Calculated properties

Within rev-vdW-DF2, an ordered monolayer of the alcohol C18H38O (R-OH → RO* + ½ H2, R = octadecyl) on clean Ir(111) (1-molecule cell, 3.93 molecules/nm²) (remark: this kind of calculation missed its lab check; such changes were mostly too negative) is found to have an overlayer-induced change in work function ΔW of -1.29 eV.

Within r2SCAN+rVV10, antipolar orthorhombic (Pbca) ZrO2 with Y on 6.25% of the cation sites and V on 6.25% of the cation sites (stress-free, one quasi-random Zr28Y2V2O64 cell) is found to have an average Bader charge of Y of 2.25 e, an average Bader charge of Zr of 2.69 e, an average Bader charge of V of 2.35 e and an average Bader charge of O of -1.32 e.

Within HISS + transition-state theory with a kT/h prefactor, OSi2≡Si• centre near the SiO₂ interface on Si(001) (model 3) (0.7 Å into the Si from interface 2, total charge +1, reaction: Si-H + H in a bond of the channel → bare Si + H2) (remark: one path at one site in one model; the H2 is bound to the site; the same calculation in HSE06 missed its lab check) is found to have a log10(kf/s⁻¹) with zero-point energy correction at 125 °C of -2.4, a log10(kf/s⁻¹) with zero-point energy correction at 400 °C of 4.1, a log10 of the reverse-reaction rate per second with zero-point vibrational energy correction, 125 °C of 3.1 and a log10 of the reverse-reaction rate per second with zero-point vibrational energy correction, 400 °C of 7.4.

a Ga dangling bond (backed by three N) near the interface of HfO2 on GaN(0001) (0.7 Å into the GaN from interface 1, the Ga face, (0001), of GaN against HfO2, total charge 0, reaction: Ga• + NH3 → Ga-NH2 + H) was studied in r2SCAN + transition-state theory with a kT/h prefactor (remark: one path at one site in one model; the released atom ends up bonded, not free; the products have a lower arrangement; the end differs between HSE06 and r2SCAN; not checked against measurements), where its log10 of the reverse-reaction rate per second with zero-point vibrational energy correction, 125 °C equals 8.7 and its log10 of the reverse-reaction rate per second with zero-point vibrational energy correction, 400 °C equals 10.7.

Co(CO)₃(NO)(g) + 2 SiH₂Cl₂(g) → CoSi₂(s) + 3 CO(g) + NO(g) + 4 HCl(g) was studied in optB88-vdW//rev-vdW-DF2 (remark: this method missed its lab check, putting depositions too far uphill), where its electronic reaction energy ΔEr equals 5.58 eV, its reaction Gibbs energy at 200 °C with all gaseous species at partial pressures of 1 bar equals 2.24 eV, its reaction Gibbs energy at 300 °C with all gaseous species at partial pressures of 1 bar equals 1.60 eV and its reaction Gibbs energy at 400 °C with all gaseous species at partial pressures of 1 bar equals 0.97 eV.

Si on Hf's site near the interface of Hf0.5Zr0.5O2/SiO2 on Si(001) (0.8 Å into the amorphous SiO2 from interface 2, the first interface of SiO2 with Hf0.5Zr0.5O2, at a site bonded to 5 O) was studied in HSE (remark: one site in one model; a metastable level; this method missed its lab check), where its E(-1/-2) − EV, with EV of Si equals 0.81 eV, its thermodynamic transition level (-1/-2), energy below the conduction band minimum of Si equals 0.32 eV, its -1/-2 CTL referenced to the VBM of amorphous SiO₂ equals 4.34 eV, its (-1/-2) charge transition level below the CBM of amorphous SiO₂ equals 3.13 eV, its -1/-2 CTL referenced to the VBM of amorphous Hf₀.₅Zr₀.₅O₂ equals 3.91 eV and its (-1/-2) charge transition level below the CBM of amorphous Hf₀.₅Zr₀.₅O₂ equals 1.40 eV.

Within BEEF-vdW on rescaled rev-vdW-DF2 geometries, outward migration of boron at the Si/Ti-terminated (210) surface of TiSi (axes b < c < a, 1.0 B atoms/nm², from its most stable site 2.15 to 4.3 Å deep to that up to 2.15 Å deep) (remark: not checked against measurements) is found to have a ZPE-uncorrected overall barrier of 1.86 eV.

Within rev-vdW-DF2//r2SCAN+rVV10, the reaction WCl5 → WCl4* + Cl* (dissociative adsorption) on clean W(110) (surface supercell of 1.13 nm²) (remark: not checked against measurements) is found to have an adsorption energy before reaction, E(adsorbed) − E(separated) of -5.65 eV, an overall reaction energy, from the separated reactants to the product of -5.84 eV and a product energy referenced to the separated reactants, at the energetically preferred site found of -6.50 eV.

Within r2SCAN+rVV10, the band of the antisymmetric Hf-Cl stretch of Cl bonded to Hf (mixed with the symmetric Hf-N stretch of NH2 bonded to Hf and Si; one mode per cell) at the reacting site after the step N-H* + HfCl4 → N-HfCl3* + HCl on NH₂-functionalized (101) face of α-cristobalite SiO₂ (4.9 groups/nm²) (simulation cell of 1.6 nm²) (remark: one of several forms of this termination; the product may have lower forms; less sure, as it couples to atoms that were held) is found to have a proportion of the band due to the named motion of 74 %.

rutile GeO2 (P42/mnm) with H on 2.08% of the O sites (1.5×10²¹ cm⁻³) (periodic array of neutral dopants, at the undoped r2SCAN lattice, no spin-orbit coupling) was studied in r²SCAN (remark: not checked against measurements; the Fermi level is uncertain), where its Fermi energy EF above the conduction-band minimum (CBM) equals 0.848 eV.

Within r²SCAN, an O atom (bonded to 2 Ga and 1 Zn; 3.38 Å from the defect) at an O vacancy holding one H (charge -1; as H on metal; the missing O was bonded to 1 Ga and 2 Zn; nearest metals Zn at 1.5 Å, Zn at 2.1 Å, Ga at 2.7 Å, Ga at 2.9 Å and Ga at 3.4 Å) in amorphous gallium zinc oxide with an atomic Ga:Zn ratio of 1:1 (remark: such values missed their lab check; a learned potential made the glass; metals trap two of the electrons) is found to have a C_Q (e²qQ/h) of ¹⁷O of 5.01 MHz and a quadrupolar asymmetry parameter ηQ of 0.70.

Within r2SCAN+rVV10, a bilayer of boron phosphide on WSSe (Se-W-S from the bottom) midway between AbA Bc and AbA Ca stacking (site letters run upward, cations lowercase and anions uppercase, layers constrained to equal in-plane lattice constants) (remark: not checked against measurements) is found to have a total energy relative to AbA Bc stacking of 24.12 meV per unit cell, an interlayer distance between facing atomic planes of 3.541 angstrom and an electrostatic potential of the top vacuum region relative to the bottom one of -596.9 mV.

Within r2SCAN on r2SCAN+rVV10 geometries, a surface Ge atom (bonded to H and 2 Ge, and to C of the adsorbate; 0.1 Å above the adsorbate-free surface's top heavy atom) beside reacted C2H2 (inserted into a surface Ge-Si bond) on Si₀.₅Ge₀.₅(100)-2×1 with 1 ML of H (one on every dimer atom) (areal coverage of 0.82 per square nanometer) (remark: one random arrangement of the alloy; other products may be lower) is found to have a ground-state Bader charge of Ge of 0.68 e and a final-state partial charge on Ge from Bader analysis, including the charge of the core hole of 0.47 e.

Within rev-vdW-DF2//r2SCAN+rVV10, hydroxylated monoclinic ZrO₂(001) (7.5 bridging OH per nm²) with adsorbed BCl₃ (intact molecule, surface coverage 0.93 nm^-2) (remark: not checked against measurements) is found to have an E_ads (negative for stable adsorption) of -1.74 eV.

Within r2SCAN+rVV10, a shorted capacitor of polar (Pca21) Hf0.5Zr0.5O2 (111) between Rh(111) electrodes (6 cation planes thick, ordered alloy, fcc Rh strained to fit the film, abrupt single-domain model, polarization counted from cubic fluorite, with 1 O added for each outermost cation at its top interface, polarized toward the top interface) (remark: not checked against measurements) is found to have an out-of-plane polarization at the film center normalized to the bulk value of 127 %.

Within r2SCAN+rVV10, a C atom (in a molecule with no bond to the surface; bonded to H, 2 C and Hf; one of 10 alike) of intact adsorbed HfCp2Cl2 on NH₂/NH-terminated β-Si₃N₄(0001) with 6.0 NH₂ nm⁻² and 6.0 NH nm⁻² (areal coverage of 0.67 per square nanometer) is found to have a d(C–H) of 1.08 angstrom, a shortest C–C bond length of 1.41 angstrom, a maximum bond distance r_max(C–C) of 1.42 angstrom, a d(C–Hf) of 2.49 angstrom and a perpendicular height above the outermost heavy atom of the adsorbate-free substrate of 2.7 angstrom.

Within rev-vdW-DF2//r2SCAN+rVV10, the etch step (*Ge)GeF3 + H2O(g) → *GeH + GeF3(OH)(g) (H2O breaking the last Ge-Ge back bond; once the site has reacted with 2 F2) on Ge(100)-(2×1), with one F on each dimer atom (1.28 nm² cell) (remark: r2SCAN+rVV10 missed its lab check on barriers; a barrierless path may exist; a higher saddle may lie on the way; may include the relief of strain in an etched pit; other bonds change too; the saddle covers only a later part of the step; the saddle covers only part of the step) is found to have a reverse activation energy relative to the adsorbed products of 0.63 eV.

the polar Pca2₁ phase of ZrO₂ with 6.25 cat.% La and compensating vacancies on 1.56% of O sites ((001) film, equibiaxial strain -2%, one SQS realization (Zr₃₀La₂O₆₃), lowest unconstrained path found for polarization switching in 32 f.u.) was studied in DFT-LDA (remark: not checked against measurements), where its ferroelectric switching barrier equals 27.4 meV per formula unit.

Within LC-ωPBE-D3(BJ)/SMD//B3LYP-D4 with no outer waters, the aqueous conversion of [TaO(C3H2O4)(OH)3]²⁻ (distorted octahedral, singlet, ligand bound by 2 carboxyl O) to [TaO(C3H2O4)(OH)3(H2O)]²⁻ (octahedral, singlet, ligand bound by 1 carboxyl O) (balanced by liquid water; ligand, in any protonation state: malonate) (remark: not checked against measurements) is found to have a standard Gibbs free energy change at 25 °C of 33.2 kJ/mol.

A Zn atom (bonded to 4 O; 3.05 Å from the defect) at an O vacancy with one H 4.0 Å away (charge -1; as H on metal; the missing O was bonded to 2 In and 2 Zn; the metals nearest to the vacant site are In at 1.3 Å, In at 1.7 Å, In at 2.8 Å, Zn at 3.8 Å and Ga at 3.8 Å) in amorphous In-Ga-Zn oxide (In:Ga:Zn = 3:1:2) was studied in r²SCAN (remark: such values missed their lab check; a learned potential made the glass; metals trap two of the electrons, and in HSE06 such forms are almost never as stable as charge +1), where its ⁶⁷Zn quadrupolar coupling constant C_Q equals 15.9 MHz and its quadrupolar asymmetry parameter ηQ equals 0.45.

Within RPBE + defect scattering theory, a carbon–vacancy defect pair (Cᵢ–Va_Li) in LiAl (lithium aluminide) (space group Fd3̄m) (remark: not checked against measurements; only metastable, as the same atoms are lower as a pair; another form has nearly the same energy) is found to have a Δρ0/c in the dilute limit of 118 μΩ cm per at.%.

Within B2GP-PLYP-D3(BJ)//ωB97X-D3(BJ), the gas-phase dissociative ionization e⁻ + VEt4 → VEt3⁺ (rearranged) + C2H5 + 2 e⁻ (remark: not checked against measurements; spin-contaminated) is found to have a thermochemical onset at 0 K of 8.28 eV.

Within r2SCAN on HSE06 geometries, a calcium–sulfur defect pair (Ca_Al–S_N) in wurtzite aluminum nitride (charge +1, spin 1/2, about Cs symmetry, nucleus: Ca with 4 N at 2.16 to 2.47 Å and 1 S at 2.47 Å, part of the defect, 2.18 Å from the atom with the most spin) (remark: the isotropic part lacks core polarization) is found to have an isotropic hyperfine coupling constant a_iso of ⁴³Ca of -5.61 MHz and an anisotropic ⁴³Ca hyperfine constant b (A∥ = a + 2b) of -9.86 MHz.

Within r²SCAN, an O atom (bonded to 3 In and 1 Ga; 3.84 Å from the defect) at interstitial H (charge -1; as H on metal; nearest metals In at 1.8 Å, Ga at 2.1 Å, In at 2.7 Å, In at 2.9 Å and In at 3.3 Å) in amorphous indium gallium oxide with an atomic In:Ga ratio of 3:1 (remark: such values missed their lab check; a learned potential made the glass; usually not the lowest form at this charge) is found to have a C_Q (e²qQ/h) of ¹⁷O of 4.48 MHz and a quadrupolar asymmetry parameter ηQ of 0.33.